First-principles data

Q: What does PBEsol give for a neutral Te monovacancy in Ni$_2$InTe (space group Pbcm, No. 57) (relative to the pure elements, supercell of 32 atoms)?
A: The formation energy is 2.69 eV.